DFT results

Formula  Symmetry  Method  Result
YClF2  Cmcm  DFT (r2SCAN)  electron mass (along a) 0.71 m_e; electron mass (along b) 0.97 m_e; electron mass (along c) 1.9 m_e
HgLiNaSe2  No. 12  r2SCAN+rVV10  electron mass (along b) 0.11 m_e; electron mass (at 3° from [101]) 0.14 m_e; electron mass (at 22° from c) 0.44 m_e
Nb2NiRh3  No. 65  DFT (r2SCAN)  states at the Fermi level per eV per atom of its element (Nb 4d) 1.18; states at the Fermi level per eV per atom of its element (Ni 3d) 0.47; states at the Fermi level per eV per atom of its element (Rh 4d) 0.52
AlCuGa2Sr  No. 119  DFT (r2SCAN)  mean Bader charge (Sr) 1.35 e; mean Bader charge (Cu) -0.39 e; mean Bader charge (Ga) -1.09 e; mean Bader charge (Al) 1.22 e
BiCrO5Pa  No. 15  r2SCAN+U  energy above hull 364 meV/atom; density 7.45 g/cm³; formation energy with spin-orbit coupling -2.393 eV/atom
InLa5  No. 65  DFT (r2SCAN)  bulk modulus 28 GPa
Ba4P2O  I4mm  r2SCAN+rVV10 shifted to the HSE06 gap  refractive index at long wavelengths 2.68; electronic permittivity 7.21; refractive index at 589 nm 3.07; birefringence at long wavelengths 0.030; birefringence at 589 nm 0.174; onset of direct absorption at 1 per μm 1.30 eV
In2LaSr  No. 11  DFT (r2SCAN)  absorption of a small sphere in water (400 to 700 nm) 23 μm²/μm³; absorption of a small sphere in water (700 to 1350 nm) 6.5 μm²/μm³
Ba3O12Sb2SrY2  No. 146  DFT (r2SCAN)  electron mass (in the ab plane) 0.46 m_e; electron mass (along c) 0.44 m_e
Ag2Mg  No. 139  DFT (r2SCAN)  width of hyperbolic range 0.00 eV; mean interband ε2 from 800 to 2500 nm 18
CeRuB2  Pnma  DFT (r2SCAN)  electrons per atom (filled shells, Ce 5d) 2.3; band centre from the Fermi level (filled shells, Ce 5d) -3.12 eV; electrons per atom (filled shells, Ce 4f) 1.0; band centre from the Fermi level (filled shells, Ce 4f) -1.21 eV; electrons per atom (filled shells, Ru 4d) 7.1; band centre from the Fermi level (filled shells, Ru 4d) -2.84 eV
Nb5Se2S2  C2/m  DFT (r2SCAN)  elastic constant (C46) 0.9 GPa
Cl6Li2Re  No. 58  hybrid DFT (HSE06)  calculated least direct gap 3.05 eV
C2H5N3OS  No. 14  r2SCAN+rVV10  formation energy -0.27 eV per atom
Cm2O2(CO3)  No. 63  r2SCAN shifted to the HSE06 gap  refractive index at long wavelengths 1.93; electronic permittivity 3.72; refractive index at 589 nm 1.96; birefringence at long wavelengths 0.078; birefringence at 589 nm 0.082; Abbe number 46
α-CoI2  P-3m1  r2SCAN+U+rVV10 shifted to the HSE06 gap  refractive index at long wavelengths 2.30; electronic permittivity 5.28; refractive index at 589 nm 2.44; birefringence at long wavelengths 0.071; birefringence at 589 nm 0.083; onset of direct absorption at 1 per μm 2.92 eV